Calculated properties

Task: estimate the vdW-DF2 result for V_Al^0 (site 4 of 7) in Al7P4As3 (Cm) (supercell of 42 atoms).
Answer: net spin moment of the cell 2.988 μB and largest spin moment on one atom 0.269 μB

Task: estimate the r²SCAN result for FeCo2PtN (P4/mmm).
Answer: lattice constant a 3.764 Å and lattice constant c 3.898 Å

Task: estimate the PBEsol+D3(BJ) result for the (100) surface of Cd2SeTe (P4/nmm) (6.2 Å film).
Answer: density of states within about 0.2 eV of the Fermi level 0.386 states/eV per atom

Task: estimate the r²SCAN result for N substituting for O in ScOF (Pnma) (1 in 16).
Answer: calculated widest gap near the Fermi level 2.967 eV and calculated gap between filled and empty levels 1.555 eV

Task: estimate the r²SCAN result for Zr_Cu in 3R-CuAlO2 (site fraction 1/16).
Answer: lattice constant a 2.849 Å, lattice constant c 17.14 Å, mean distance from the doped site to its 2 nearest neighbours 2.048 Å and change in volume per atom 1.398 %

Q: What does r²SCAN give for TaNb3Ru4 (110) (P4/mmm) (10.7 Å thick)?
A: The density of states within about 0.2 eV of the Fermi level is 0.914 states/eV per atom.

Task: estimate the HSE06 result for O_F (next to 1 V) in Cs2VF4 (I4/mmm) (site fraction 1/20) (remark: not the ground state; doubtful: it includes the strain energy of another functional's geometry).
Answer: substitution energy 1.8 eV

Task: estimate the HSE06 result for the (110) surface of Pd3Se (Cmcm) (4.5 Å film) (remark: doubtful: it includes the strain energy of another functional's geometry).
Answer: surface energy 1.0 J/m²

Task: estimate the HSEsol result for the (110) surface of CrPd4Au4 (I4/mmm) (11.9 Å film) (remark: not the ground state).
Answer: net magnetic moment 0.4 μB per atom

Q: What does PBEsol give for V_Y^0 in YPt4GaAl2 (R-3m) (32-atom host supercell, chemical potentials taken from the elemental phases)?
A: The formation energy is 5.4 eV.

Task: estimate the r²SCAN result for Nb_Zr in ZrPd7As2 (I4/mmm) (site fraction 1/5).
Answer: substitution energy 2.1 eV

Task: estimate the r²SCAN result for V_Si^0 in LaCu6Si2 (P4/mmm) (36-atom host supercell, chemical potentials taken from the elemental phases).
Answer: formation energy 2.1 eV

Task: estimate the EV93 result for ZrPtSe4 (C2/m).
Answer: hole mass (harmonic mean over directions) 0.678 m_e

Task: estimate the SOGGA result for TaRuRh2 (Cmcm).
Answer: density of states within about 0.4 eV of the Fermi level 0.836 states/eV per atom and energy of mixing from TaRh3 and TaRu3 in the P63/mmc structure -3.877 meV/atom

Task: estimate the HSE12s result for V_S^0 (site 1 of 2) in Ge3SSeTe (P1) (supercell of 36 atoms).
Answer: calculated widest gap near the Fermi level 0.321 eV and calculated gap between filled and empty levels 0.321 eV

Task: estimate the r²SCAN result for V_Si^0 (site 1 of 8) in SiGe (R3m) (supercell of 48 atoms).
Answer: mean outward shift of the defect site's first shell of neighbours -0.540 Å and largest shift of a host atom 1.999 Å

Q: What does r²SCAN+D3(BJ)-ATM give for P_O (4-fold site) in orthorhombic LaTiO3 (Pnma) (site fraction 1/24)?
A: The density of states within about 0.4 eV of the Fermi level is 0.429 states/eV per atom.

Q: What does LDA give for ordered inverse spinel Zn2TiO4 (remark: doubtful: it includes the strain energy of another functional's geometry)?
A: The formation energy is -2.5 eV per atom.
In experiments on it, the formation enthalpy is -1649.8 kJ/mol (tetragonal, 298 K).

Task: estimate the HSEsol result for a (100) thin film of BaGaAlTe4 (approximately 8 Å thick, indexed in the ordered unit cell, with Se on the outermost Te sites).
Answer: electron affinity 3.2 eV

Task: estimate the HSEsol result for Nb3WMo2 (Cmmm).
Answer: calculated band gap 0.0 eV

Q: What does PBEsol give for V_As^0 (site 2 of 3) in InAl3PAs3 (P3m1) (32-atom host supercell, chemical potentials taken from the elemental phases)?
A: The formation energy is 3.7 eV.

Task: estimate the PET-OMat-S (machine-learned potential) result for P_Au^0 in Ba3Au2Zn2P4 (P-3m1) (33-atom host supercell, chemical potentials taken from the elemental phases).
Answer: formation energy 0.9 eV

Task: estimate the rVV10 result for Sb_Te^0 (3-fold site) in BiSb2Te4 (R-3m) (supercell of 28 atoms) (remark: doubtful).
Answer: density of states within about 0.4 eV of the Fermi level 0.417 states/eV per atom

Q: What does r²SCAN give for RbAgHgTe2 (100) (C2/m) (13.7 Å thick)?
A: The ionization potential is 4.1 eV.

Q: What does PBEsol give for Sb_Mo in Na2CrMoO4 (P2/m) (site fraction 1/4) (remark: doubtful)?
A: The largest spin moment on one atom is 2.550 μB.

Task: estimate the PBEsol result for the (11-20) surface of RbBrF2 (R-3m) (4.6 Å film).
Answer: surface energy 0.1 J/m²

Q: What does r²SCAN give for Ga3AlSb2As2 (Amm2)?
A: The formation energy is -0.3 eV per atom.

Q: What does rVV10 give for an atomically thin sheet of β-CuI (P-3m1) (2-layer)?
A: The electron affinity is 3.3 eV.
In experiments on CuI (F-43m), the electron affinity is 3 eV.

Q: What does vdW-DF2 give for BaAgCrTe3 (010) (P2_1/m) (8.5 Å thick)?
A: The largest spin moment on one atom is 2.971 μB.

Task: estimate the optB88-vdW result for Ti2Co3Ir2Pt (C2/m).
Answer: formation energy -0.5 eV per atom

Q: What does HSE06 give for V_O^0 (site 1 of 4) in Mg7CuO8 (P4/mmm) (64-atom host supercell, chemical potentials taken from the elemental phases) (remark: doubtful: it includes the strain energy of another functional's geometry)?
A: The formation energy is 4.4 eV.

Q: What does PBEsol+SOC give for Pd3Cu (0001) (P6_3/mmc) (4.4 Å thick)?
A: The work function is 5.3 eV.